Calculated properties

Formula, Space group, Case, Method, Relative change in the (0001) interplanar spacing [%]
In₂Hf₂C, R3̄m, +3% (0001) biaxial strain, r²SCAN, -1.013
VWTa₂Te₈, P3m1, +0.8% (0001) biaxial strain, r²SCAN+rVV10, -0.500
TiIn₂RbCl₆, R3, -0.75% (0001) biaxial strain, PBEsol, 1.476
RuTi2O6, P312, -0.75% biaxial strain in the (0001) plane, r²SCAN, 0.865
InGaP2, P3m1, -1.5% biaxial strain in the (0001) plane, r²SCAN, 0.665
Hf2TaSe6, R-3, +0.8% biaxial strain in the (0001) plane, r²SCAN+D3(BJ), -0.356
PuNi5, P6/mmm, +1% biaxial strain in the (0001) plane, PBEsol, -0.656
NaLiZnTe2, P3m1, -1.5% biaxial strain in the (0001) plane, HSE06, 0.886
TaHf₂S₅Te, P3m1, +1.6% (0001) biaxial strain, r²SCAN+D3(BJ), -0.840
Mn₂Ge, P6₃/mmc, +0.75% (0001) biaxial strain, PBEsol, -0.183
HfSc₂Ba₃O₉, P3̄m1, -1% (0001) biaxial strain, r²SCAN, 0.860
NbWMn4, P-3m1, +1% biaxial strain in the (0001) plane, r²SCAN, -0.883